DFT results

crystal & symmetry & system & functional & least direct gap by G0W0 from r2SCAN [eV] & excess of the least direct gap over the band gap by G0W0 from r2SCAN [eV] \\
\hline
Lu2NbO5(OH) & No. 7 & start: r²SCAN & G₀W₀@r2SCAN & 5.97 & 0.04 \\